DFT results

1. SiO2/4H-SiC (polar faces, model 3), C atom (bonded to 3 Si at 1.80 Å; 0.0 Å from the defect's centre; 0.7 Å into the 4H-SiC from the interface at the C face (000-1) of 4H-SiC) at a C dangling bond (backed by three Si) (charge -1; 0.7 Å into the 4H-SiC from the interface at the C face (000-1) of 4H-SiC) in a stack: r²SCAN ΔSCF on HSE06 geometries (remark: atoms' shifts narrowly missed their lab check; one small model of the interface) C 1s XPS peak shift toward higher binding energy relative to the mean line inside defect-free 4H-SiC -2.00 eV
2. bare Ru(0001), C atom (bonded to N and 2 C) of intact adsorbed aniline, coverage 0.99 per nm²: r²SCAN ΔSCF on r²SCAN+rVV10 geometries (remark: not checked against measurements) core-level C 1s binding-energy shift (relative to C bonded to N and 2 C in gaseous aniline, after adding the adsorbate-free surface's work function) -0.38 eV, initial-state part of the C 1s shift (relative to C bonded to N and 2 C in gaseous aniline, after adding the adsorbate-free surface's work function) 2.86 eV, final-state (screening) part of the C 1s shift (relative to C bonded to N and 2 C in gaseous aniline, after adding the adsorbate-free surface's work function) -3.24 eV